First-principles data

rev-vdW-DF2 predicts that MoCl5* on Zn-precovered Mo(110), 14.3 Zn nm⁻² (1.12 nm² cell) has a d_min(Mo–Zn), adsorbate Mo to surface Zn of 2.93 angstrom, a d_min(Cl–Zn), adsorbate Cl to surface Zn of 2.36 angstrom and a longest intra-adsorbate Mo-Cl bond length of 2.46 angstrom.
RPBE on rescaled r²SCAN geometries gives a freestanding (0001) thin film (t = 1.75 nm) of hexagonal MoP (space group P-6m2) (11 atomic layers, both faces Mo-terminated, with 5.5 F atoms/nm² adsorbed in an ordered layer on the top face, 300 K, current along [11-20]) (remark: not checked against measurements) a conductance per unit width in the ballistic limit (Fermi energy shifted by -0.2 eV) of 13.5 G₀/nm, a conductance per unit width in the ballistic limit (Fermi energy shifted by -0.1 eV) of 11.8 G₀/nm, a conductance per unit width in the ballistic limit (Fermi energy shifted by +0.1 eV) of 12.6 G₀/nm and a conductance per unit width in the ballistic limit (Fermi energy shifted by +0.2 eV) of 12.6 G₀/nm.
LAK + Landauer transport gives the bcc Mo(110) / L12 Al3Zr(111) junction (listed from the bottom up, matched at 12:3 surface cells, strained by up to 2.9%, close-packed rows parallel) (remark: the same calculation in r2SCAN missed its lab check on sharp joins of pure metals; an idealized interface) a specific resistance of 1.74 fΩ m², a ⟨R⟩ for electrons impinging from the bottom Mo lead of 67.9 %, a mean electron reflection probability, upper Al3Zr side of 53.7 % and an area-normalised Landauer conductance, G/A of 0.3487 ×10¹⁵ S/m².
ωB97M-V//ωB97X-D3(BJ) predicts that gaseous (CH3)2CCHO (remark: not checked against measurements) has an adiabatic IE of 8.16 eV.
r²SCAN+rVV10 predicts that the etch step (*Si)(*SiH)2Si(OH) + H2O(g) + H2O(g) → (*Si)(*SiH)Si(OH)2 + *SiH2 + H2O(g) (H2O breaking the Si-Si chain bond, with a second H2O as the proton's relay) on Si(110), with one H on each top Si atom (1.25 nm² cell) has a Si–O distance of the newly created bond at the product geometry of 1.67 angstrom and a Si–H distance of the newly created bond at the product geometry of 1.50 angstrom.
transition-state theory on r²SCAN+rVV10 predicts that the reaction [C4H4N]* + Hf(NMe2)4 → NMe2* + [C4H4N]Hf(NMe2)3* (Hf(NMe2)4 = tetrakis(dimethylamido)hafnium) at a full inhibitor layer of pyrrole (bound by pyrrole → C4H4N* + ½ H2; 4.0 per nm²), less one molecule per cell, on bare Cu(111) surface (1.48 nm² cell, gas at 10 Pa) (remark: not checked against measurements; with estimated vibrations) has a log10(A / s⁻¹) for the reaction from the adsorbed state at 250 °C of 13.1 and a common logarithm of the forward reaction rate coefficient (per second, from the adsorbed state) at 250 °C of 8.8.
HSE06 on r²SCAN geometries gives Si on As's site at the antiphase boundary on (110) in AlAs (space group F-43m) (after sliding sideways from the ideal structure, charge -1) (remark: not checked against measurements; the reference site may not be converged) a segregation energy at the site closest to the fault plane (negative = bound) of -0.577 eV.
HSE06 predicts that lanthanum- and cerium-doped Pca2_1 HfO2 with the two dopants on 12.5% and 6.25% of the cation sites respectively and 3.12% of the O sites vacant for charge compensation (stress-free, one quasi-random Hf26La4Ce2O62 cell) (remark: not checked against measurements; the polar phase is strongly distorted) has a cell parameter a of 5.282 angstrom, a b-axis length of 5.161 angstrom and a c lattice parameter of 5.166 angstrom.
HSE06 on r²SCAN geometries predicts that an O atom (bonded to 1 In, 1 Ga and 2 Zn; 2.92 Å from the defect) at an O vacancy holding one H (charge -1; as H on metal; the missing O was bonded to 2 In, 1 Ga and 1 Zn; nearest metals In at 1.6 Å, In at 2.0 Å, Zn at 2.2 Å, Ga at 3.3 Å and Ga at 3.4 Å) in a-InGaZnO4 (remark: such values missed their lab check; a learned potential made the glass; metals trap two of the electrons, and in HSE06 such forms are almost never as stable as charge +1) has a ¹⁷O QCC (C_Q) of 2.16 MHz.
ωB97M-V//ωB97X-D3(BJ) predicts that the gas-phase ion-pair formation e⁻ + GaF(OH) → GaF⁺ + OH⁻ + e⁻ (remark: not checked against measurements) has a thermochemical onset at 0 K of 10.72 eV.
vdW-DF2 predicts that CF2 on unpassivated, bare Ni(111) (coverage 1.20 per nm², intact) has a d_min(C_ads-Ni_surf) of 1.94 angstrom.
ωB97X-D3(BJ) predicts that gaseous SnCl3(OSiMe3)⁻ (doublet, anion of: trichloro(trimethylsiloxo)tin) has a net Hirshfeld charge on the Sn atom of 0.43 e, an algebraically smallest Hirshfeld charge of an individual chlorine atom of -0.36 e, a highest Hirshfeld charge on any Cl atom of -0.30 e, a Hirshfeld charge on the trimethylsiloxo ligand of -0.44 e, a net Hirshfeld spin population at the Sn site of 0.45 and a lowest Hirshfeld spin population on a single Cl atom of 0.09.
scalar-relativistic CCSD(T) gives an isolated system of one neutral silicon atom and one neutral lutetium atom (lowest electronic state found, head-on collision, by centre-of-mass energy) (remark: not checked against measurements) an apsis of the collision at 1 eV of 1.923 angstrom, an apsis of the collision at 3 eV of 1.790 angstrom, an apsis of the collision at 10 eV of 1.563 angstrom, an apsis of the collision at 30 eV of 1.312 angstrom, an apsis of the collision at 100 eV of 1.038 angstrom and an apsis of the collision at 300 eV of 0.787 angstrom.
transition-state theory on r²SCAN+rVV10 predicts that one Xe atom in amorphous SiOCN with 11 at.% H (Si40O40N18C10H14 model) (at one cell's bottleneck, in a ring of 9 Si, 2 C, 4 N and 3 O atoms, centred 1.67 Å from the nearest atom of the undisturbed glass, closest contact Xe to H 2.48 Å) (remark: not checked against measurements; the glass is a bond-switching model; may hold only below about 10^4 Pa; uncertain by an order of magnitude or more; a real film may be far more permeable) has a log10(P in mol/m/s/Pa) for the given cell, dilute-gas regime, 25 °C of -58.6.
harmonic transition-state theory on rev-vdW-DF2 gives the reaction Ti(CH3CH(CH3)O)4* + H* → Ti(CH3CH(CH3)O)3* + CH3CH(CH3)OH* on Si-terminated C49-TiSi2(021) (axes a < c < b) (remark: this method missed its lab check on barriers; the saddle is only one stage's, and another may be higher; a lower path, on which other bonds change too, may exist; DFT didn't follow the whole path) a log10 of the site-normalized forward rate constant in s⁻¹ at unit coverages, 200 °C of -7.5, a log10 of the site-normalized forward rate constant in s⁻¹ at unit coverages, 300 °C of -3.8, a log10 of the site-normalized forward rate constant in s⁻¹ at unit coverages, 400 °C of -1.2 and a lg(k_rev/s⁻¹) at 300 °C, site-normalised, unit coverages of 1.7.
r²SCAN+rVV10 + spin-orbit coupling predicts that Zn on Ge's site in free-standing monolayer GeSe (puckered) (remark: an unsure charge correction; such values missed their lab check) has an ε(+2/0) − E_v of -0.81 eV, an E_c − ε(+2/0) of 2.38 eV, a Fermi-level position of the +2/0 charge-state transition, with the vacuum level as zero of -5.78 eV, an ε(-1/-2) − E_v of 1.78 eV, an E_c − ε(-1/-2) of -0.22 eV and a Fermi-level position of the -1/-2 charge-state transition, with the vacuum level as zero of -3.19 eV.